First-principles data

Task: estimate the hybrid DFT (HSE06) result for Cs2NpO4(O2) (space group Immm, orthorhombic).
Answer: magnitude of the largest O magnetic moment within atomic spheres 0.32 μ_B